First-principles data

[r2SCAN+rVV10] rhombohedral KLaO2(0001) on hexagonal molybdenum ditelluride (0001): work of separation = 0.304 J/m², shortest distance across = 3.70 Å, interface dipole = -2.71 eV
[r2SCAN+rVV10] cubic cesium fluoride (100) on cubic germanium(100), fit 4: work of separation = 0.424 J/m², shortest distance across = 1.89 Å, interface dipole = -2.21 eV
[r2SCAN+rVV10] rhombohedral Bi4Se3(0001) on cubic TmAu(110), fit 3: work of separation = 1.70 J/m², shortest distance across = 2.63 Å, contact potential = 1.31 eV
[r2SCAN+rVV10] cubic trimolybdenum silicide (110) on cubic indium phosphide (110) (remark: this method failed a lab check: work of separation): work of separation = 3.22 J/m²